DFT results

beta-trisilicon tetranitride, silicon–nitrogen divacancy (Va_Si–Va_N), charge -1, on the N site with 3 Si at 1.73 Å and the N site with 3 Si at 1.73 to 1.74 Å; DFT (r2SCAN) (remark: the vacancy's electrons may be shared out unevenly); QTAIM charge of a single N atom 4.3 Å away from the defect centre: -2.31 e; QTAIM charge of a single N atom 5.0 Å away from the defect centre: -2.32 e; QTAIM charge of a single N atom 5.2 Å away from the defect centre: -2.32 e